First-principles data

* CaReF6 (R-3): GGA-PBEsol (remark: doubtful: this method may have relaxed the cell to another structure than the given one) frequency of the lowest Γ-point optical mode (negative values denote imaginary frequencies) 25.98 cm⁻¹